With r2SCAN, we obtain for WTh₂N₃ (Immm, No. 71) an E_form of -1.39 eV per atom.